cubic HfCrRuAl(110) surface (F-43m, No. 216), 15.4-Å-thick slab; PBEsol; surface energy 2.5 J/m2
orthorhombic Y2CuSe(100) surface (Cmcm, No. 63), 15.4-Å-thick slab; vdW-DF3-opt1 (remark: doubtful: it includes the strain energy of another functional's geometry); surface energy 1.4 J/m2
hexagonal KCuTe(11-20) surface (P63/mmc, No. 194), 6.6-Å-thick slab; PBEsol; surface energy 0.4 J/m2
orthorhombic BaInP(100) surface (Pnma, No. 62), 3.8-Å-thick slab; r²SCAN; surface energy 0.6 J/m2
Pt7ZnSi2 (I4/mmm), (100) surface, 7.9 Å film; MACE-MPA-0 (machine-learned potential); surface energy 1.7 J/m2
Ca2Bi3 (C2/m), (100) surface, 12.0 Å film; PET-OMat-S (machine-learned potential); surface energy 0.5 J/m2
monoclinic BaPdO3(100) surface (C2/m, No. 12), 9.7-Å-thick slab; PBEsol; surface energy 0.4 J/m2
monoclinic TaNb2Al9(110) surface (C2/m, No. 12), 10.5-Å-thick slab; MACE-MPA-0 (machine-learned potential); surface energy 2.1 J/m2
W3Cr2 (P4/mmm), (110) surface, 6.4 Å film; PET-OMat-S (machine-learned potential); surface energy 3.2 J/m2
trigonal NaRhS2(11-20) surface (P-3m1, No. 164), 5.4-Å-thick slab; r²SCAN; surface energy 1.1 J/m2
MnAl (Pm-3m), (110) surface, 6.2 Å film; mBEEF (remark: doubtful: it includes the strain energy of another functional's geometry); surface energy 1.5 J/m2
Nb6FeAs2 (P-62m), (10-10) surface, 6.1 Å film; SevenNet-0 (machine-learned potential); surface energy 1.6 J/m2
tetragonal Mo4BSi(101) surface (P4/mcc, No. 124), 3.7-Å-thick slab; r²SCAN; surface energy 2.6 J/m2
ZrFeNiSi2 (I-4m2), (100) surface, 7.4 Å film; r²SCAN; surface energy 2.7 J/m2
orthorhombic ZrPtPd2(001) surface (Cmcm, No. 63), 9.2-Å-thick slab; SOGGA (remark: doubtful: it includes the strain energy of another functional's geometry); surface energy 1.9 J/m2
tetragonal Rh4Pt(001) surface (I4/m, No. 87), 7.6-Å-thick slab; HSE06 (remark: doubtful: it includes the strain energy of another functional's geometry); surface energy 2.6 J/m2